DFT results

Q: What does r²SCAN+rVV10 with HSE06 band edges give for rhombohedral B6P(10-11) covered by rhombohedral Bi(01-15) (remark: this method failed a lab check: a barrier's change between two metals on one substrate)?
A: The φ_Bn is 1.72 eV and the φ_Bp is 1.48 eV.

Task: estimate the r²SCAN+rVV10 with HSE06 band edges result for cubic RbGeI3(110) grown on cubic BaSnO3(110).
Answer: VBO (film − the substrate) 2.45 eV and CBO (film − the substrate) 0.228 eV

Q: What does r²SCAN+rVV10 with HSE06 band edges give for orthorhombic PdS2(001) grown on orthorhombic KCuO2(010)?
A: The VBO (film − the substrate) is 0.777 eV and the CBO (film − the substrate) is -1.26 eV.

Task: estimate the r²SCAN+rVV10 with HSE06 band edges result for monoclinic La2SiO5(100) grown on rhombohedral RbTbSe2(10-14) (remark: 4f levels left out).
Answer: VBO (film − the substrate) -1.71 eV and CBO (film − the substrate) 1.99 eV

Q: What does r²SCAN+rVV10 give for I4/mmm VNi3(112) on F-43m BP(110) (remark: this method failed a lab check: work of separation)?
A: The work per unit area to separate the interface into two free surfaces is 3.62 J/m².

Q: What does r²SCAN+rVV10 give for Pd(111) on MgTiO3(0001) (ilmenite structure) (remark: this method failed a lab check: a work of adhesion's change between two substrates)?
A: The reversible work per unit area to separate the interface into two free surfaces is 1.00 J/m², the W_adh (upper limit 2 × metal surface energy) is 0.996 J/m² and the contact angle θ is 118 °.

Task: estimate the r²SCAN+rVV10 with HSE06 band edges result for orthorhombic PrScO3(100) covered by cubic Co2FeGa(110) (remark: this method failed a lab check: a barrier's change between two metals on one substrate; 4f levels left out).
Answer: φ_Bn 2.65 eV and φ_Bp 3.41 eV

Task: estimate the r²SCAN+rVV10 result for orthorhombic LaScO3(001) grown on cubic BaZrO3(110).
Answer: work per unit area to separate the interface into two free surfaces 3.12 J/m², d_min (film–substrate) 2.07 Å and dipole potential step across the interface 0.0425 eV

Task: estimate the r2SCAN result for In3Ti on amorphous SiO2 (remark: a learned potential made the glass).
Answer: WF_eff 4.13 eV, metal work function after separation from the dielectric 4.15 eV and unrelaxed W_ad 0.173 J/m²

Task: estimate the r²SCAN+rVV10 result for cubic LaS(100) grown on cubic NbC(100).
Answer: work per unit area to separate the interface into two free surfaces 1.25 J/m², d_min (film–substrate) 2.64 Å and Φ(film) − Φ(substrate) -1.76 eV

Q: What does r²SCAN+rVV10 with HSE06 band edges give for orthorhombic NaMgF3(001) grown on cubic BP(110)?
A: The VBO (film − the substrate) is -6.31 eV and the CBO (film − the substrate) is 1.35 eV.

Task: estimate the r²SCAN+rVV10 result for orthorhombic CrB(010) grown on cubic BaF2(111).
Answer: d_min (film–substrate) 2.13 Å and dipole potential step across the interface 2.10 eV